Simulation summary

1. rhombohedral BaPb2(CO3)2F2 (R-3m): r2SCAN+rVV10 mean on-site force constant Φii of Ba 77 N/m, mean on-site force constant Φii of Pb 126 N/m, mean on-site force constant Φii of C 877 N/m, mean on-site force constant Φii of O 375 N/m, mean on-site force constant Φii of F 65 N/m
2. orthorhombic V3O2F5 (Immm), calculated at 300 K: r2SCAN+U median mean free path (MFP) of heat-conducting phonons 100 nm, median group speed of heat-conducting phonon modes 3.1 km s⁻¹, κ-weighted median phonon relaxation time 27 ps